hybrid DFT (HSE06) gives tetragonal GeSe2 (space group I-42d) (pressure: 8 GPa) a volume change of -22.29 %. PET-OMAD-S (machine-learned potential) predicts that orthorhombic Sn2MgO3 (space group Pmn21) (-1% biaxial strain parallel to (001)) has an energy relative to the unstrained structure of 0.807 meV per atom and an average in-plane normal stress (+ tensile, − compressive) of -0.686 GPa. MS1 predicts that tetragonal ordered TiTa0.5Nb0.5Co6 (space group P4/mmm) (+1.6% [100] uniaxial strain) has an average DOS within approximately ±0.4 eV of the Fermi level of 0.645 states/eV per atom. DFT (r2SCAN) predicts that orthorhombic MgV2O5 (space group Cmcm) has a photon energy at which the absorption coefficient reaches 10 μm⁻¹ of 3.196 eV, a R(589 nm) of 15.34 %, an index of refraction n for 589 nm light of 2.281, an extinction coefficient at 589 nm of 0.104, an index of refraction n for 193 nm light of 2.229 and an extinction coefficient at 193 nm of 1.342.